First-principles data

Q: What does TASK give for VSeTe (space group P3m1)?
A: The N(E) within ~0.2 eV of EF is 0.739 states/eV per atom, the Fermi-surface average of vF is 2.004 10⁵ m/s, the spin polarization ratio near the Fermi energy is 79.69 % and the largest local magnetic moment (spin contribution) is 1.841 μB.

Q: What does vdW-DF-cx give for NbNi2Ag3Al2 intermetallic (space group P3m1)?
A: The N(E) within ~0.2 eV of EF is 0.517 states/eV per atom.

Q: What does vdW-DF3-opt1 give for Y2TaN3O (space group Immm)?
A: The mean atomic volume is 13.5 Å^3/atom.

Task: estimate the MACE-MPA-0 (machine-learned potential) result for FePt6Ag intermetallic (space group I4/mmm).
Answer: mean atomic volume 15.5 Å^3/atom

Q: What does LDA give for ScBi3Se4Te2 (space group Cm)?
A: The theoretical Eg is 0.56 eV.

Q: What does GGA-PBEsol give for Cu2SnSiP4 (space group I-4)?
A: The mean atomic volume is 19.0 Å^3/atom.

Task: estimate the r²SCAN result for the potassium barium iridium oxide K2BaIrO5 (space group Immm) (under 6 GPa).
Answer: a-axis lattice constant 3.795 Å, b lattice parameter 5.778 Å, c 12.21 Å, calculated density 6.049 g/cc, mean nearest-neighbor separation 2.159 Å and shortest bond length from Ir to its first coordination sphere 1.898 Å

Q: What does HSE06+D3(BJ) give for vanadium tribromide (space group C2/m) (alternating spin-up and spin-down (001) planes)?
A: The largest local magnetic moment (spin contribution) is 1.908 μB and the energy relative to the solution obtained from ferromagnetic initial spins is -0.15 meV per V atom.

Task: estimate the DD-r2SCANH result for the calcium bismuth niobium oxide Ca2BiNbO6 (space group C2/m) (uniaxial strain ∥ [010]: -3%, transverse dimensions constant).
Answer: theoretical Eg^dir 3.474 eV

Task: estimate the r²SCAN result for Ga4TaNb3O16 (space group C2) (-1.2% uniaxial strain along [001]).
Answer: mean atomic volume 10.6 Å^3/atom

Task: estimate the PET-OMat-S (machine-learned potential) result for LaFeCN (space group P4/nmm) (under 10 GPa).
Answer: mean atomic volume 11.6 Å^3/atom

Q: What does r²SCAN give for IrAlF6 (space group R-3) (remark: doubtful)?
A: The CBM effective mass is 3.80 m_0.

Q: What does GGA-PBEsol give for Fe4ZnGa3 intermetallic (space group R-3m) (-1.6% uniaxial strain parallel to [1-100])?
A: The c is 19.85 Å, the calculated density is 8.908 g/cc, the mean nearest-neighbor separation is 2.450 Å, the shortest bond length from Ga to its first coordination sphere is 2.448 Å, the distance from gallium to the furthest atom in its first coordination sphere is 2.492 Å and the mean lateral strain ε_lat is 0.542 %.

Task: estimate the PBEsol+SOC result for the zirconium nickel germanide ZrNiGe (space group P4/nmm) (under 15 GPa).
Answer: N(E) within ~0.2 eV of EF 0.497 states/eV per atom

Q: What does revTPSS give for CoSn2 (space group I4/mcm)?
A: The N(E) within ~0.2 eV of EF is 0.485 states/eV per atom.

Q: What does DD-RSH-CAM give for C22H8NiO6S12 (space group P21/c) (at 3 GPa)?
A: The theoretical Eg^dir is 1.018 eV.

Task: estimate the rev-vdW-DF2 result for SnSTe (space group R-3m).
Answer: formation energy per atom -0.23 eV atom⁻¹

Task: estimate the HSE result for the thallium gallium carbide Tl3Ga5C6 (space group Pm).
Answer: N(E) within ~0.4 eV of EF 0.107 states/eV per atom

Q: What does HSE give for SrTlO6I (space group P312) (remark: doubtful: two programs disagree under PBEsol)?
A: The formation energy per atom is -1.13 eV atom⁻¹.

Task: estimate the r²SCAN result for Pb3Hg3S2Se4 (space group Cm).
Answer: directional harmonic mean hole mass ⟨1/mh*⟩⁻¹ 0.551 m_0

Task: estimate the r²SCAN result for GaAl2Bi3 (space group P3m1).
Answer: formation energy per atom 0.01 eV atom⁻¹

Q: What does HSE give for Li5SbO5 (space group C2/m)?
A: The formation energy per atom is -1.97 eV atom⁻¹.

Task: estimate the r²SCAN result for Mn3CuPtNi7 intermetallic (space group Pmmm).
Answer: theoretical Eg 0.00 eV

Task: estimate the SCAN+rVV10 result for HoLa2O4Cl (space group P4/mmm).
Answer: mean atomic volume 17.8 Å^3/atom

Q: What does HSE give for HfFeIr2 intermetallic (space group P4/mmm) (remark: doubtful: the cell isn't fully relaxed)?
A: The mean atomic volume is 15.4 Å^3/atom.

Task: estimate the HSE result for HgZn4Se2Te3 (space group R3m).
Answer: theoretical Eg^dir 0.667 eV

Q: What does evGW0@r2SCAN give for the silver indium fluoride Ag2InF5 (space group Cmcm) ((010) in-plane biaxial strain of +1%, no out-of-plane cell relaxation)?
A: The theoretical Eg^dir is 4.491 eV.

Q: What does HSE give for the vanadium nickel silicide V2Ni12Si7 (space group P-3)?
A: The N(E) within ~0.4 eV of EF is 0.249 states/eV per atom, the spin polarization ratio near the Fermi energy is -39.95 % and the largest local magnetic moment (spin contribution) is 2.389 μB.

Task: estimate the PET-OMat-S (machine-learned potential) result for the palladium nickel silicide PdNiSi (space group P4/nmm) (remark: without LO-TO splitting).
Answer: highest Γ-point phonon frequency 414 cm-1

Task: estimate the SevenNet-0 (machine-learned potential) result for the lithium gold fluoride LiAuF2 (space group R-3m).
Answer: polycrystalline shear modulus in the Voigt-Reuss-Hill approximation 20.86 GPa, aggregate Young's modulus Y (VRH) 56.01 GPa, c11 73.88 GPa, c12 28.28 GPa, c13 48.54 GPa and c33 210.2 GPa

Q: What does GGA-PBEsol give for KBe2BO3Cl2 (space group R32)?
A: The directional harmonic mean hole mass ⟨1/mh*⟩⁻¹ is 1.963 m_0.

Task: estimate the r²SCAN result for C18H16Cl2N4Pd (space group P-1) (at 2 GPa).
Answer: theoretical Eg 2.82 eV